{"formula": "rhombohedral cesium lutetium sulfide CsLuS₂", "sg": "R-3m, No. 166", "xc": "PET-OMat-S (machine-learned potential)", "mean atomic volume [Å³/atom]": 28}